Calculated properties

Within PBEsol on HSE06 geometries, vanadium on the B site in cubic boron nitride (charge 0, spin 1, about Td symmetry, nucleus: B with 4 N at 1.56 Å, 3.61 Å from the atom with the most spin, mean of 6 alike) is found to have an isotropic hyperfine parameter a for ¹¹B of 0.16 MHz, a ¹¹B anisotropic hyperfine constant b (A∥ = a + 2b) of 0.57 MHz, a nuclear quadrupole coupling constant of ¹¹B of -0.05 MHz and a Voronoi spin population of the atom of 0.000 electrons. Within DFT-PBEsol, randomly placed Zn atoms on W sites in W (Im-3m) (12.0 per 100 lattice sites) is found to have a g(EF), electronic density of states per atom at the Fermi level of 0.50 states/(eV atom). The etch step (*Si)3SiH + NF2(g) → (*Si)3Si• + NHF2(g) (NF2• taking H) on hydrogen-terminated silicon (111) with one Si-H bond per top-layer atom (simulation cell of 1.15 nm²) was studied in transition-state theory on HSE06-D3(BJ)//r²SCAN+rVV10 with a ωB97M-V cluster correction (remark: r2SCAN+rVV10 missed its lab check on barriers; semilocal DFT tends to lower or remove radicals' barriers), where its decadic logarithm of the barrier-crossing frequency per vacant site in s⁻¹ from the gas at 1 Torr and 25 °C equals -7.8, its decadic logarithm of the barrier-crossing frequency per vacant site in s⁻¹ from the gas at 1 Torr and 250 °C equals -3.3, its decadic logarithm of the barrier-crossing frequency per vacant site in s⁻¹ from the gas at 1 Torr and 600 °C equals -0.8 and its log₁₀[k(25 °C)/s⁻¹] for reaction from the adsorbed complex equals 1.1. CH3CHCH* → CH3CCH* + H* on Rh(100) was studied in rev-vdW-DF2 (remark: this method missed its lab check), where its Ea from the adsorbed reactant equals 0.07 eV.